Calculated properties

| Crystal | Symmetry | Functional | ε∞ (HSE06) |
|---|---|---|---|
| lithium zinc arsenide (LiZnAs) | P6_3mc | HSE06, on the structure from r2SCAN | 11.11 |
| NaSbBr2F2 | C2/c | HSE06, on the structure from r2SCAN | 3.48 |